DFT results

Cu (copper) (space group Fm3̄m), Zr_Cu–F_Cu defect pair, pair at r = 4.49 Å, sites 4.37 Å apart in the undistorted lattice, 1 matrix atom neighbouring both, periodic cell of 108 sites; r²SCAN; d_min(F-Cu) 2.19 Å; offset Δr(F) from the lattice site 0.45 Å